DFT results

| formula | space group | case | method | remark | ω_max(Γ) [cm^-1] |
|---|---|---|---|---|---|
| ZrHf2B6 | P6/mmm | - | PBEsol | without LO-TO splitting | 814 |
| MgZn3S2Se2 | R3m | +1% uniaxial strain along [0001], other dimensions held | r2SCAN | without LO-TO splitting | 373 |
| AlMg2Y3 | P-3m1, #164 | - | HSE06 | without LO-TO splitting | 241 |
| CuInSn2 | P4/mmm, #123 | - | PET-OMat-S (machine-learned potential) | without LO-TO splitting | 123 |
| InSSb3Te5 | Pm, #6 | with the lattice vectors of BiSb3STe5 | rVV10 | without LO-TO splitting | 167 |
| H6Hf2Te3Ti | Cm, #8 | - | PBEsol | without LO-TO splitting | 1324 |
| F6GeLi2 | P-31m, #162 | - | r2SCAN | without LO-TO splitting | 619 |
| CaIn2Pd4Y | P-6m2, #187 | - | MACE-MPA-0 (machine-learned potential) | without LO-TO splitting | 173 |